antipolar Pbca HfO<sub>2</sub> (100) slab in vacuum (6 cation layers), indexed on a 10.0 × 5.2 × 5.0 Å cell, with 1 × (O replaced by 2 F) on each face per 26 Å² cell; PBEsol on r2SCAN+rVV10 geometries (remark: not checked against measurements); surface energy γ (mean of both faces, relative to the crystal and free HF and H2O at 0 K): 0.47 J/m²; ΔE vs. bulk m-phase (P21/c) and free HF and H<sub>2</sub>O at 0 K: 171.0 meV per cation; ΔE<sub>bulk</sub> of the parent phase relative to the m-phase (P21/c): 42.3 meV per cation; reaction energy relative to the bare film per O replaced by 2 F, consuming HF and releasing H<sub>2</sub>O (negative if favorable): -2.425 eV; absolute value of the vacuum-level discontinuity across the film: 0.00 eV